PBEsol (partly with r²SCAN force constants) + T-matrix and Boltzmann transport run on 3C-SiC, point defect Y_Si, defect charge +1, spin moment 2 μ_B, concentration 1·10²⁰ cm⁻³, neglecting scattering by free electrons and holes (remark: the same calculation in r2SCAN missed its lab check on dopants that give free carriers; the defect's scattering is probably a little low; leaves out scattering by the defect's spin or reorientation; from a small supercell, whose images affect the defect strongly) finished: mean phonon relaxation rate due to defect scattering at 2 THz = 5.5 ns⁻¹, mean phonon relaxation rate due to defect scattering at 3 THz = 140 ns⁻¹, mean phonon relaxation rate due to defect scattering at 4 THz = 470 ns⁻¹, mean phonon relaxation rate due to defect scattering at 6 THz = 76 ns⁻¹, mean phonon relaxation rate due to defect scattering at 8 THz = 120 ns⁻¹, mean phonon relaxation rate due to defect scattering at 12 THz = 98 ns⁻¹